| Crystal | System | Theory | Remark | Result |
|---|---|---|---|---|
| extra H atom at an interstitial site near the amorphous Al2O3/amorphous In3GaZn2O8 interface | within amorphous In3GaZn2O8, 0.5 Å off interface 1, attached to 1 O in charge state q = +1, to 1 Ga and 1 Zn in charge state q = -1 | hybrid DFT (HSE06) | one site in one model | net spin moment (charge state 0) 1 μB; intrinsic atomic orbital (IAO) charge of the H atom (charge state 0) 0.06 e; largest Hirshfeld spin of one atom, on H (charge state 0) 0.63 μB |
| Ga vacancy with added 3 H near the interface of amorphous SiO2 on amorphous InGaZnO4 (model 2) | 2.4 Å into the a-InGaZnO4 from interface 1 | hybrid DFT (HSE06) | one site in one model | net spin moment (charge state +3) 1 μB; largest Hirshfeld spin of one atom, on O (charge state +3) 0.48 μB |
| an N dangling bond (backed by two Si) with added H near the interface of nitrided SiO2 on Si(001) | 2.0 Å into the amorphous SiO2 from interface 2 | hybrid DFT (HSE06) | one site in one model | net spin moment (charge state 0) 0.00 μB |
| Si atom at an interstitial site inside a suspended 2H-MoSe2 monolayer | - | hybrid DFT (HSE06) | the same atoms are lower as another defect; such sites, shapes and spins missed their lab check | net spin moment (charge +1) 1 μB; distance from the Si atom to its nearest neighbour, Se (charge +1) 2.29 Å; Bader charge of the Si atom (charge +1) 1.09 e; net spin moment (charge 0) 0.0 μB; distance from the Si atom to its nearest neighbour, Mo (charge 0) 2.27 Å; Bader charge of the Si atom (charge 0) 1.72 e |
| a Si dangling bond (backed by two Si and one O) near the interface of HfSiO4 on Si(001) | 0.7 Å into the Si from interface 1, the upper (001) face of Si against HfSiO4 | hybrid DFT (HSE06) | one site in one model | net spin moment (charge state +1) 0.00 μB; length of the Si atom's shortest bond, to O (charge state +1) 1.603 Å; intrinsic atomic orbital (IAO) charge of the Si atom (charge state +1) 0.82 e |
| Cl on S's site in free-standing monolayer WS2 (2H) under 2% biaxial compression | - | hybrid DFT (HSE06) | such sites, shapes and spins missed their lab check | net spin moment (charge -1) 0.0 μB; distance from the Cl atom to its nearest neighbour, W (charge -1) 2.58 Å; Bader charge of the Cl atom (charge -1) -0.56 e |
| Se-substitutional Sn in freestanding ML InSe | - | hybrid DFT (HSE06) | such sites, shapes and spins missed their lab check | net spin moment (charge +2) 2 μB; distance from the Sn atom to its nearest neighbour, Se (charge +2) 2.68 Å; Bader charge of the Sn atom (charge +2) 0.21 e; net spin moment (charge +1) 1 μB; distance from the Sn atom to its nearest neighbour, Se (charge +1) 2.71 Å; Bader charge of the Sn atom (charge +1) 0.12 e |
| an O vacancy near the interface of nitrided SiO2 on the polar faces of 4H-SiC | 0.9 Å into the amorphous SiO2 from interface 1, the Si face, (0001), of 4H-SiC against nitrided SiO2, at a site bonded to 2 Si | hybrid DFT (HSE06) | one site in one model | net spin moment (charge state +1) 1 μB; shortest distance across the vacancy, Si-Si (charge state +1) 2.91 Å; largest Hirshfeld spin of one atom, on Si (charge state +1) 0.28 μB |
| an O vacancy with added N near the interface of amorphous Al2O3 on amorphous InGaZnO4 | 0.2 Å into the amorphous InGaZnO4 from interface 1 | hybrid DFT (HSE06) | one site in one model | net spin moment (charge state +1) 0.00 μB; length of the N atom's shortest bond, to O (charge state +1) 1.494 Å; intrinsic atomic orbital (IAO) charge of the N atom (charge state +1) -0.67 e |
| substitutional defect Cd_W in an unsupported 2H-WSe2 sheet one monolayer thick | - | hybrid DFT (HSE06) | such sites, shapes and spins missed their lab check | net spin moment (charge +1) 1 μB; distance from the Cd atom to its nearest neighbour, Se (charge +1) 2.72 Å; Bader charge of the Cd atom (charge +1) 0.79 e; distance from the Cd atom to its nearest neighbour, Se (charge 0) 2.72 Å; Bader charge of the Cd atom (charge 0) 0.80 e; distance from the Cd atom to its nearest neighbour, Se (charge -1) 2.71 Å |
| O vacancy near the interface of orthorhombic Hf0.5Zr0.5O2(100) on amorphous SiO2 | layer: amorphous SiO2, distance from interface 1: 1.9 Å, bonded atoms: 2 Si | hybrid DFT (HSE06) | one site in one model | net spin moment (charge state 0) 0.00 μB; shortest distance across the vacancy, Si-Si (charge state 0) 2.40 Å |
| V_N near the Si3N4/Al0.25Ga0.75N interface on the polar faces of Al0.25Ga0.75N | 1.2 Å into the amorphous Si3N4 from interface 1, the metal face, (0001), of Al0.25Ga0.75N against Si3N4, at a site bonded to 1 Ga + 2 Si | hybrid DFT (HSE06) | one site in one model | net spin moment (charge state +2) 1 μB; shortest distance across the vacancy, Si-Ga (charge state +2) 2.97 Å; largest Hirshfeld spin of one atom, on Si (charge state +2) 0.34 μB |
| H adsorbed on free-standing single-layer 2H-MoS2 | - | hybrid DFT (HSE06) | such sites, shapes and spins missed their lab check | net spin moment (charge +1) 0.0 μB; distance from the H atom to its nearest neighbour, S (charge +1) 1.35 Å; height of the H atom above the sheet's outer atomic plane (charge +1) 1.26 Å; Bader charge of the H atom (charge +1) 0.11 e; net spin moment (charge 0) 1 μB; distance from the H atom to its nearest neighbour, S (charge 0) 1.38 Å |
| an O vacancy near the interface of amorphous HfO2 on monolayer MoS2 | 5.2 Å into the amorphous HfO2 from interface 1, at a site bonded to 4 Hf | HSE06+D3(BJ) | one site in one model | net spin moment (charge state +2) 0.00 μB; shortest distance across the vacancy, Hf-Hf (charge state +2) 3.54 Å |
| extra O atom at an interstitial site near the amorphous HfO2/amorphous In3GaZn2O8 interface | 0.4 Å into the amorphous In3GaZn2O8 from interface 1, bonded to 1 Hf + 1 O + 2 Zn at charge 0, bonded to 2 In + 2 Zn at charge -2 | hybrid DFT (HSE06) | one site in one model | net spin moment (charge state 0) 0.00 μB; length of the O atom's shortest bond, to O (charge state 0) 1.471 Å; intrinsic atomic orbital (IAO) charge of the O atom (charge state 0) -0.60 e |
| free-standing monolayer h-BN with a four-atom hole (one N and its three neighbours) whose 6 rim atoms each carry one H | in a periodic sheet of 74 atoms | r2SCAN+rVV10 | - | net spin moment 0.00 μB; radius of the widest straight channel through the sheet (to the nuclei) 1.78 Å; out-of-plane buckling 1.87 Å; largest displacement of an atom as the defect relaxes 1.53 Å |